Crystal	Symmetry	Case	Functional	Remark	Result	experimental value
IrCoNiSi6(100)	I4mm	slab thickness = 7.7 Å	revPBE	-	density of states within about 0.2 eV of the Fermi level 0.331 states/eV per atom	-
rutile-type zirconium(IV) oxide(100)	-	slab thickness = 7.4 Å	r²SCAN	doubtful: it includes the strain energy of another functional's geometry	surface energy 1.36 J/m2	ZrO2 (monoclinic, P21/c): mean surface energy 2.9 J/m² (surface enthalpy, hydrated surface, averaged over facets, calorimetry on nanoparticles)
HfSiO4	P-421m	(100) surface, 4.5 Å film	HSE	-	calculated band gap 6.76 eV	bulk HfSiO4 (amorphous): band gap 6.0 eV
TiGeSi	Fdd2	-	GGA-PBEsol	-	lattice constant a 4.876 Å; lattice constant b 8.616 Å; lattice constant c 8.356 Å; density 5.622 g/cm³; mean distance to the nearest neighbour 2.568 Å; shortest distance between two atoms 2.568 Å	-
Ag3In	P-3m1	neutral silver-on-indium antisite defect, calculated in a cell of 36 atoms	r²SCAN	doubtful	density of states within about 0.4 eV of the Fermi level 0.296 states/eV per atom	-
Co2NiSi6	I4/mmm	(100) surface, 3.8 Å film	r²SCAN	-	work function 4.80 eV	-
hexagonal diamond Si	P63/mmc	neutral O interstitial, 36-atom cell, from the pure elements	DFT-LDA	doubtful: it includes the strain energy of another functional's geometry	formation energy -3.10 eV	-
ordered SrHf0.5Ti0.5O3(100)	I4/m	slab thickness = 5.7 Å	GGA-PBE	-	surface energy 0.89 J/m2	-
ordered Sn0.5Ge0.5	P63mc	phosphorus dopant on a germanium site, 12.5% P-doped	vdW-DF-cx	-	calculated gap between filled and empty levels 0.000 eV	-
MgSiAs2	-	(11-20) film, about 10 Å thick (on the ordered crystal's own axes), with Sb for the outermost As	GGA-PBEsol	-	electron affinity 4.33 eV	-
W2MoS3Se3	Cm	-	PBE+D3(BJ)	-	lattice constant a 16.70 Å; lattice constant b 3.221 Å; lattice constant c 6.494 Å; density 7.933 g/cm³; mean distance to the nearest neighbour 2.442 Å; β of the conventional cell 107.2 °	-
Au2P3	C2/m	neutral N interstitial, 30-atom cell	GGA-PBEsol	-	largest shift of a host atom 0.465 Å	-
ordered TiTa0.5Nb0.5C2	R3m	neutral titanium-on-niobium antisite defect, calculated in a cell of 32 atoms	r²SCAN	-	mean outward shift of the defect site's first shell of neighbours -0.022 Å; largest shift of a host atom 0.024 Å	-
platinic oxide (PtO2)	P63mc	freestanding sheet, 2L	PBE+D3(BJ)	-	ionization potential 6.95 eV	-
silver tantalate (AgTaO3)	R-3c	(11-20)-oriented surface, slab thickness = 11.0 Å	GGA-PBEsol	-	electron affinity 3.82 eV	-
ordered Cd0.5Hg0.5Se0.5Te0.5(11-20)	P3m1	slab thickness = 6.8 Å	DFT-LDA	doubtful: it includes the strain energy of another functional's geometry	surface energy 0.28 J/m2	-
SrLa	-	thin (11-20)-oriented layer, approximately 12 Å thick, with Ca on the outermost Sr sites	PBE+D4	-	density of states within about 0.2 eV of the Fermi level 1.875 states/eV per atom	-
MgZnSe2	-	(11-20) film, about 8 Å thick	PBE+U	-	ionization potential 6.07 eV	-
elemental selenium (Se)	P3121	phosphorus on a lattice site, substitution level 1/27	PBE+D3(BJ)	-	lattice constant a 4.018 Å; lattice constant c 5.082 Å; mean distance from the doped site to its 2 nearest neighbours 2.327 Å; change in volume per atom -2.637 %	-
zinc-blende gallium mononitride(110)	-	slab thickness = 11.1 Å	GGA-PBE	-	ionization potential 5.63 eV	GaN (P63mc): ionisation energy 7.5 eV (p-type; sum of electron affinity and band gap)
SnSb2Te4	R-3m	freestanding sheet, 2L	DFT-LDA	-	ionization potential 4.78 eV	-
ScGaAl2O6	R3	neutral aluminum-site vacancy (site 1 of 2), calculated in a cell of 40 atoms	GGA-PBE	-	mean outward shift of the defect site's first shell of neighbours 0.213 Å; largest shift of a host atom 0.300 Å	-
HfVTe4	P2/m	niobium dopant on a vanadium site, substitution level 1/4	rev-vdW-DF2	-	density of states within about 0.4 eV of the Fermi level 0.577 states/eV per atom; spin polarisation near the Fermi level 39.74 %; net spin moment of the cell 4.83 μB; largest spin moment on one atom 1.526 μB	-
lanthanum lutetium oxide (LaLuO3)	P3m1	(11-20)-oriented surface, slab thickness = 7.5 Å	GGA-PBE	-	ionization potential 4.17 eV	-
Si4C3Ge	Amm2	Sb substituting for Ge, 1 in 4	GGA-PBEsol	-	substitution energy 1.78 eV	-
ordered ZnS0.5Se0.5(11-20)	R3m	slab thickness = 4.0 Å	GGA-PBE	-	surface energy 0.26 J/m2	-
V2TaMoC4	C2/m	(010) surface, 7.5 Å film	GGA-PBEsol	-	mean distance to the nearest neighbour 2.046 Å; distance between the film's outermost nuclei 6.145 Å; shortest distance between two atoms 1.923 Å	-
TaWMoN3	P3m1	phosphorus dopant on a nitrogen site (next to 3 Mo and 3 Ta), substitution level 1/12	GGA-PBE	-	density of states within about 0.4 eV of the Fermi level 0.433 states/eV per atom	-
w-BN	P63mc	neutral B vacancy, under +1.5% of biaxial strain in the (0001) plane, 36-atom cell, B-rich	MACE-MPA-0 (machine-learned potential)	-	formation energy 4.51 eV	-
ordered Zr0.5Ti0.5Cu	Cm	silver dopant on a copper site (site 1 of 3), substitution level 1/12	r²SCAN	doubtful: it includes the strain energy of another functional's geometry	substitution energy 0.54 eV	-
ZrMoN2	P-6m2	-	GGA-PBEsol	-	volume 10.7 Å³/atom	-
ordered W0.5Mo0.5SSe	Cm	freestanding sheet, layer count 1	DFT-LDA	-	ionization potential 5.75 eV	-